We ran HSE06 on r2SCAN geometries on an O atom (bonded to 2 In and 1 Zn; 3.32 Å from the defect) at an O vacancy holding one H (charge -1; as H on metal; the missing O was bonded to 4 In; nearest metals In at 1.9 Å, In at 2.0 Å, In at 2.5 Å, In at 2.7 Å and Ga at 3.6 Å) in InGaZnO₄ in a low-density amorphous state at 5.53 g/cm³ (remark: such values missed their lab check; a learned potential made the glass; metals trap two of the electrons, and in HSE06 such forms are almost never as stable as charge +1; includes a lasting rearrangement of the glass) and found that its ¹⁷O quadrupolar coupling constant C_Q is 4.88 MHz.